transition-state theory on rev-vdW-DF2//r2SCAN+rVV10 gives the reaction Hf(NMe2)4 → C8H23HfN4* + H* (by C-H scission; Hf(NMe2)4 = tetrakis(dimethylamido)hafnium) at a full inhibitor layer of hexanethiol (bound by HexSH → C6H13S* + ½ H2; 5.7 per nm²) on bare Ru(0001) (1.57 nm² cell, gas at 10 Pa) (remark: not checked against measurements; from a constrained structure, not a true saddle; the final products' energy is unknown; with estimated vibrations) a log10 of the net turnover frequency in s⁻¹ at 150 °C, neglecting competing reactions of -93.8, a log10 of the net turnover frequency in s⁻¹ at 250 °C, neglecting competing reactions of -77.1 and a log10 of the net turnover frequency in s⁻¹ at 350 °C, neglecting competing reactions of -65.8.
rev-vdW-DF2//r2SCAN+rVV10 predicts that Y(MeCp)3 adsorbed on hydroxylated α-Al2O3(0001), with 15.3 bridging OH per nm² (coverage 0.73 per nm², intact) (remark: not checked against measurements) has an E_ads (negative for stable adsorption) of -0.79 eV.